Simulation summary

B-doped 3C-SiC (F-43m, 7.6×10²⁰ cm⁻³, 1.56% of Si sites substituted), neutral dopants on a regular lattice, r2SCAN cell of the dopant-free crystal, SOC off | LAK on r2SCAN geometries (remark: not checked against measurements) | doped-to-undoped band velocity ratio at the Fermi surface, corrected for supercell band folding 0.96 | spectral weight of the unfolded band at the Fermi surface 91 % | fraction of the band's weight on boron at the Fermi surface 1.5 % | wavefunction weight of the undoped band on the replaced atom at kF 0.4 %
heavily Cl-doped γ-InSe (R3m), [Cl] = 3.4×10²⁰ cm⁻³ (2% of Se sites), bulk layered host, neutral dopant superlattice, site next to 3 In on the +z side of its layer, pristine r2SCAN+rVV10 lattice constants, without spin-orbit coupling | r2SCAN on r2SCAN+rVV10 geometries (remark: not checked against measurements) | doped-to-undoped band velocity ratio at the Fermi surface, corrected for supercell band folding 0.94 | spectral weight of the unfolded band at the Fermi surface 81 % | fraction of the band's weight on chlorine at the Fermi surface 3.9 % | wavefunction weight of the undoped band on the replaced atom at kF 0.7 %
3C-SiC (F-43m) with Pb on 3.12% of the Si sites (1.5×10²¹ cm⁻³), periodic array of neutral dopants, at the undoped r2SCAN lattice, no spin-orbit coupling | LAK on r2SCAN geometries (remark: not checked against measurements) | ratio of doped to pristine conduction band velocity where EF would lie with one electron per dopant, corrected for the array's zone folding 0.98 | fraction of spectral weight remaining in the unfolded conduction band at the one-electron-per-dopant filling level 93 % | Pb character of the conduction band at the Fermi level corresponding to one electron per dopant 2.2 % | host CB weight on the substitution site before doping (at EF for one electron per dopant) 2.3 %
AlP:Mg (F-43m, [Mg] = 1.5×10²¹ cm⁻³, 6.25% of the Al sublattice), neutral dopants on a regular lattice, r2SCAN cell of the dopant-free crystal, SOC off | r2SCAN (remark: not checked against measurements) | doped-to-undoped band velocity ratio at the Fermi surface, corrected for supercell band folding 0.91 | spectral weight of the unfolded band at the Fermi surface 71 % | fraction of the band's weight on magnesium at the Fermi surface 1.7 % | wavefunction weight of the undoped band on the replaced atom at kF 1.1 %